Q: What does LAK give for GaInNa2S4 (#38) (remark: doubtful)?
A: The directionally averaged hole effective mass (harmonic mean) is 1.736 m0.

Task: estimate the r2SCAN+D3(BJ) result for C18H10Cl2O2Te2 (P21/c).
Answer: directionally averaged hole effective mass (harmonic mean) 3.031 m0

Task: estimate the r2SCAN+D3(BJ) result for AlGa3PAs3 (#156) (-1% biaxial strain parallel to (10-10)).
Answer: directionally averaged hole effective mass (harmonic mean) 0.225 m0

Q: What does GLLB-SC give for CdF2 (#62) (remark: doubtful)?
A: The directionally averaged hole effective mass (harmonic mean) is 2.452 m0.

Q: What does DFT (r2SCAN) give for Ga4Y3N7 (R3m)?
A: The directionally averaged hole effective mass (harmonic mean) is 0.557 m0.

Q: What does MS-PBEl give for C2N2O3 (#62) (remark: doubtful)?
A: The directionally averaged hole effective mass (harmonic mean) is 3.767 m0.

Q: What does SCC-DFTB+LJ (tight binding) give for C10H18 (#14) (remark: doubtful)?
A: The directionally averaged hole effective mass (harmonic mean) is 5.693 m0.

Q: What does TASK give for AgNaC2 (#131)?
A: The directionally averaged hole effective mass (harmonic mean) is 1.172 m0.

Q: What does DFT (PBEsol) give for InKP2S7 (#5) (remark: doubtful)?
A: The directionally averaged hole effective mass (harmonic mean) is 1.066 m0.

Task: estimate the DFT (PBEsol) result for rock-salt AlN.
Answer: directionally averaged hole effective mass (harmonic mean) 0.578 m0

Task: estimate the r2SCAN+D3(BJ) result for C11H12FIN4O3 (#1) (at p = 1 GPa).
Answer: directionally averaged hole effective mass (harmonic mean) 2.085 m0

Task: estimate the LDA+SOC result for Ca2KCsSb2 (#99).
Answer: directionally averaged hole effective mass (harmonic mean) 0.743 m0, Voigt–Reuss–Hill shear modulus 8.75 GPa, Hill-averaged Young's modulus 23.15 GPa, second-order elastic constant C11 41.63 GPa and second-order elastic constant C12 7.40 GPa